Simulation summary

## 1T-platinum(IV) sulfide, 2D form, 4-layer stack
rev-vdW-DF2 results
ionization potential: 5.69 eV

## Hf2ZrS6 in C2/m, 2D form, 1 ML
PBE+rVV10L results
ionization potential: 6.37 eV

## α-gallia in R-3c, (0001) surface, 4.5 Å slab
revPBE results
ionization potential: 6.01 eV

## SnBiSbTe4 in R3m, 2D form, 2-layer stack
HSE06 hybrid DFT results
remark: doubtful
ionization potential: 4.95 eV

## aluminium oxide (Al2O3) in R3m, (11-20) surface, 9.0 Å slab
DFT-LDA results
ionization potential: 6.98 eV

## GaAl2Sb3 in Imm2, (010) surface, 13.2 Å slab
HSE06@PBE results
ionization potential: 5.00 eV

## ScSb3Se2Te4, 2D form
revPBE results
remark: doubtful
ionization potential: 4.72 eV

## scheelite-type zirconium orthosilicate, (001) surface, 8.0 Å slab
HSE06@PBE results
ionization potential: 8.70 eV

## GeBi2Te4, sheet, under +1% of biaxial strain in its plane
PW91 results
ionization potential: 5.24 eV

## NaGaO2, sheet
DFT (PBEsol) results
remark: doubtful
ionization potential: 1.75 eV

## scheelite hafnium germanate, (001) surface, 10.6 Å slab
DFT (PBEsol) results
ionization potential: 7.60 eV

## SnSb2Te4 in R-3m, sheet, 1 layer
HSEsol results
ionization potential: 5.14 eV

## B1 yttrium mononitride, (001) surface, 12.3 Å slab
HSE06@PBE results
ionization potential: 3.95 eV

## β-InGaO3, (100) surface, 12.9 Å slab
HSE06@PBE results
ionization potential: 7.99 eV

## boron nitride (BN) in P-6m2, 2D form, 1 ML
HSE06@PBE results
ionization potential: 6.63 eV

## corundum-type In2O3 in R-3c, (0001) surface, 9.7 Å film
HSE06@PBE results
ionization potential: 7.71 eV
measured: In2O3 (Ia-3): ionisation energy = 8.15 eV

## CdHgSTe in P3m1, (11-20) surface, 6.6 Å film
DFT (PBEsol) results
ionization potential: 5.57 eV

## ordered HgSe0.5Te0.5 in P3m1, (11-20) surface, 11.2 Å slab
DFT (PBE) results
ionization potential: 5.11 eV

## scheelite-type yttrium orthovanadate, (001) surface, 8.5 Å slab
revPBE results
ionization potential: 7.01 eV

## Ge4Si in C2/m, (001) surface, 11.0 Å film, hydrogen-capped
DFT-LDA results
ionization potential: 4.81 eV

## Al6P3As2Sb in C2, (100) surface, 18.0 Å slab
DFT (PBEsol) results
ionization potential: 5.28 eV

## silicon dioxide (SiO2) in I-4, (110) surface, 18.8 Å slab
DFT-LDA results
ionization potential: 8.38 eV
measured: SiO2 (amorphous): ionisation energy = 9.4 eV

## titanium(III) chloride (TiCl3), lead substitutional on titanium in a sheet, 1 in every 8 substituted
DFT (PBE) results
ionization potential: 5.39 eV

## SrPbF4 in R-3m, (11-20) surface, 4.2 Å slab
HSE06@PBE results
ionization potential: 7.87 eV

## GaAlO3 in R-3, (0001) surface, 4.5 Å film
WC results
ionization potential: 5.93 eV

## Ga3AlP2As2 in Cm, (010) surface, 8.0 Å film
DFT (PBE) results
ionization potential: 5.25 eV

## calcium nitride chloride (Ca2NCl) in R-3m, (11-20) surface, 5.4 Å slab
r²SCAN+D3(BJ)-ATM results
ionization potential: 2.78 eV

## Al5P2As2Sb in Imm2, (010) surface, 4.0 Å slab
r2SCAN meta-GGA results
ionization potential: 5.12 eV

## BiSbSe2Te, 2D form
DFT-LDA results
remark: doubtful
ionization potential: 5.30 eV

## bismuth oxyselenide (Bi2O2Se) in I4/mmm, (101) surface, 3.7 Å slab
DFT (PBEsol) results
ionization potential: 5.14 eV
measured: Bi2O2Se (I4/mmm): ionisation energy = 5.1 eV (n-type, valence band level)

## ordered ZnSe0.2Te0.8 in I-4, (100) surface, 18.9 Å slab
HSE06@PBE results
ionization potential: 5.75 eV

## ordered Mg0.5Zn0.5Se, (11-20) surface slab, ca. 10 Å thick
r2SCAN meta-GGA results
ionization potential: 6.26 eV